First-principles data

SevenNet-l3i5 (machine-learned potential) gives Ca3AuSn2 (P4/mmm) a formation enthalpy of -0.69 eV/atom.